Simulation summary

YZrAsS(001) (P4/nmm, no. 129) was studied in DFT-r2SCAN, where its surface energy equals 0.6 J/m2.
Within DFT-r2SCAN, TaMoN(001) (P4/nmm, no. 129) is found to have a surface energy of 1.4 J/m2.
The (0001) surface of Ta36AuSi17C18 (P-6m2) was studied in DFT-r2SCAN, where its surface energy equals 2.1 J/m2.
Within r2SCAN+rVV10, NaTaTe$_2$(001) (P2$_1$/m, no. 11) is found to have a surface energy of 0.5 J/m2.
The (20-21) surface of TaPd3 (P63/mmc) was studied in DFT (LDA), where its surface energy equals 2.4 J/m2.
Within DFT-r2SCAN, the (10-12) surface of CdZr4N3 (P63/mmc) is found to have a surface energy of 1.8 J/m2.
The (103) surface of CuAlBPN4 (I-4) was studied in DFT-r2SCAN, where its surface energy equals 1.9 J/m2.
The (100) surface of Mg2SeS (Pnma) was studied in DFT-r2SCAN, where its surface energy equals 0.4 J/m2.
Y$_4$Al$_4$O$_{11}$(010) (P1, no. 1) was studied in DFT-r2SCAN, where its surface energy equals 1.6 J/m2.
Within DFT-r2SCAN, NiBe(100) (Pm-3m, no. 221) is found to have a surface energy of 2.8 J/m2.
Ir$_5$Ge$_3$(100) (Pbam, no. 55) was studied in DFT-r2SCAN, where its surface energy equals 1.6 J/m2.
Sr$_8$Zn$_{15}$SiP$_{16}$(10-12) (P3m1, no. 156) was studied in DFT-r2SCAN, where its surface energy equals 0.6 J/m2.
Within DFT-r2SCAN, the (101) surface of Cu11Au7Si2 (P1) is found to have a surface energy of 1.3 J/m2.
Within r2SCAN+rVV10, the (0001) surface of AgBi2Te4 (P-3m1) is found to have a surface energy of 0.2 J/m2.
Within DFT-r2SCAN, ordered RuSn$_{0.25}$Ge$_{0.5}$Si$_{0.25}$(010) (P1, no. 1) is found to have a surface energy of 1.7 J/m2.
Within DFT-r2SCAN, the (001) surface of Ba3Zn2(BO3)3F (Pnma) is found to have a surface energy of 0.7 J/m2.
Within DFT-r2SCAN, Zr$_2$CO(100) (I4$_1$/amd, no. 141) is found to have a surface energy of 1.5 J/m2.
The (211) surface of Sr4MnTi3O12 (Im-3m) was studied in r2SCAN+U, where its surface energy equals 1.3 J/m2.
The (110) surface of TaSbO5 (P21/c) was studied in DFT-r2SCAN, where its surface energy equals 1.2 J/m2.
BaPtBi(100) (F-43m, no. 216) was studied in r2SCAN+rVV10 (remark: perhaps lowered by a distortion), where its surface energy equals 0.4 J/m2.
Na$_2$FeO$_4$(101) (Cmcm, no. 63) was studied in r2SCAN+U+rVV10, where its surface energy equals 0.6 J/m2.
Within DFT-r2SCAN, Pt$_3$Ga$_2$Si$_4$(111) (P4/mbm, no. 127) is found to have a surface energy of 1.1 J/m2.
Ag$_3$TaS$_4$(110) (P-43m, no. 215) was studied in DFT-r2SCAN, where its surface energy equals 0.4 J/m2.
ScTi$_4$N$_6$(154) (Cmcm, no. 63) was studied in DFT-r2SCAN, where its surface energy equals 2.0 J/m2.